Calculated properties

Compound; Space group; Case; Method; Remark; Result; lab value
Ca3Al2O6; I4/mmm; -; CAM-B3LYP; -; "calculated largest gap near EF 7.526 eV; calculated E_LUMO − E_HOMO 7.526 eV"; -
ordered Pb2CdSe2.5Te0.5(10-10) slab; P-3m1; 11.0 Å film; TASK; -; ionisation energy 5.26 eV; -
Pd13B2; P-1; Li substituting for Pd (site 6 of 7), 1 in 26; DFT-PBEsol; -; density of states within about 0.4 eV of the Fermi energy 0.890 states/eV per atom; -
BaSr2Fe2PbO9; P-3m1; -; TM; -; magnetization M 0.53 μ_B/atom; -
MnCo3; I4/mmm; (100) surface, 6.9 Å film; HSEsol; -; magnetization M 2.39 μ_B/atom; -
Ba2UZnO6; Fm-3m; -; DFT-HSE06; -; "calculated largest gap near EF 3.727 eV; calculated E_LUMO − E_HOMO 3.727 eV"; -
AgGa2Se4; I-4; Cd substituting for Ga (site 2 of 2), 1 in 10; TM; -; density of states within about 0.4 eV of the Fermi energy 0.649 states/eV per atom; -
Ti4NbCo5; P4/mmm; -; PET-OMat-S (machine-learned potential); -; formation energy per atom -0.34 eV per atom; -
CsMgKTe2; C2/m; -; DFT-r2SCAN; -; "density ρ 3.445 g/cm^3; mean NN distance 3.138 Å; unit-cell parameter a 20.19 Å; unit cell dimension b 4.851 Å; c 9.777 Å; conventional unit cell angle β 114.6 deg"; -
MgCd3Zn2Se6; Cm; -; MACE-MPA-0 (machine-learned potential); -; formation energy per atom -0.75 eV per atom; -
La6RhTe2; P31m; La-site Y (14-fold site), 1 in 18; BEEF-vdW; -; density of states within about 0.4 eV of the Fermi energy 1.182 states/eV per atom; -
ScZr5Zn4; P4/mmm; Ga substituting for Zn (site 1 of 2), 1 in 16; r2SCAN+D3(BJ); -; density of states within about 0.4 eV of the Fermi energy 0.716 states/eV per atom; -
Tl2TiCl2Br4; C2/m; -; HISS+SOC; -; calculated band gap 3.08 eV; -
LaCoPdP2; P4/nmm; -; PET-OMat-S (machine-learned potential); -; bulk modulus 134 GPa; -
Mg2AuAg; Fm-3m; (110) surface, 9.2 Å film; r2SCAN+D3(BJ)-ATM+SOC; -; γ_surf 1.12 J/m2; -
ordered Cs0.5K0.5InI2; P2/m; neutral In-site vacancy (site 2 of 2), 32-atom cell, from the pure elements; DFT (LDA); -; formation enthalpy 0.98 eV; -
Al3PAs2; Imm2; Al-site Ti (next to 2 As and 2 P), 1 in 15; SCAN; -; "calculated largest gap near EF 0.818 eV; calculated E_LUMO − E_HOMO 0.518 eV"; -
TiCoAl4; -; film with its surfaces parallel to the (010) planes, about 10 Å thick (on the ordered crystal's own axes), with Pt for the outermost Al; DFT-PBEsol; -; E_vac − EF 4.67 eV; -
TiRhCu2(100) slab; I4/mmm; 5.3 Å film; rVV10; -; density of states within about 0.2 eV of the Fermi energy 0.791 states/eV per atom; -
ordered Ga0.5Al0.5Se0.5S0.5; P3m1; nanosheet, 1 layer; rVV10; doubtful; ionisation energy 5.62 eV; -
Ti3PtSi4; Pm; neutral Pt vacancy, 32-atom cell; vdW-DF; -; density of states within about 0.4 eV of the Fermi energy 0.601 states/eV per atom; -
monoclinic Y2O3(001) slab; C2/m; 22.5 Å film; r2SCAN+rVV10; -; γ_surf 2.67 J/m2; Y2O3 (monoclinic, C2/m): mean surface energy 2.78 J/m² (surface enthalpy)
Co4Pt2Cu; R-3m; (11-20) surface, 5.2 Å film; DFT-PBEsol; -; γ_surf 2.31 J/m2; -
Mg3V2O8; Cmce; Bi substituting for Mg (site 2 of 2), 1 in 6; PBEsol+SOC; -; "total magnetization of the cell 0.964 μB; highest spin moment of any atom 0.400 μB; maximum absolute site-resolved orbital moment m_orb 0.025 μB"; -
Ba3SrSb4O14; Amm2; -; MACE-MPA-0 (machine-learned potential); -; "Voigt–Reuss–Hill shear modulus 42.76 GPa; isotropic Young's modulus in the Voigt–Reuss–Hill (VRH) scheme 112.6 GPa; highest Gamma-point phonon wavenumber of the calculated cell 712.0 1/cm; Poisson's ratio (Voigt–Reuss–Hill average) 0.316; longitudinal wave velocity of the polycrystalline aggregate 5.207 km s⁻¹; transverse sound velocity vt of the polycrystalline aggregate 2.699 km s⁻¹"; -
ordered Mg0.4Cd0.6Te(100) slab; Imm2; 6.9 Å film; DFT-HSE06; -; γ_surf 0.30 J/m2; -
PbCd2Te3; P1; neutral antisite Pb on the Cd sublattice (site 1 of 4), 36-atom cell, from the pure elements; DFT-PBEsol; -; formation enthalpy 0.50 eV; -
ordered Cd0.8Zn0.2S0.8Te0.2; I-4m2; S-site Br (next to 4 Cd), 1 in 12; DFT-r2SCAN; -; "unit-cell parameter a 4.223 Å; c 29.84 Å; mean dopant-site bond length (CN = 4) 2.876 Å; relative variation of the volume per atom 2.940 %"; -
Rh4Pd; -; (001) film, about 14 Å thick ({110} on the underlying cubic axes); DFT-HSE06; -; density of states within about 0.2 eV of the Fermi energy 1.040 states/eV per atom; -
orthorhombic CaGe2O5; -; Ge-site Ga (5-fold site), 1 in 8; r2SCAN+rVV10; -; "total magnetization of the cell 1 μB; highest spin moment of any atom 0.240 μB"; -
Sc2GeTe; R-3m; -; DFT-r2SCAN; -; "unit-cell parameter a 4.012 Å; c 20.13 Å"; -
RbMgCrBr6; P312; -; optPBE-vdW; -; "harmonic mean of the directional hole effective masses 4.856 m0; highest spin moment of any atom 2.903 μB"; -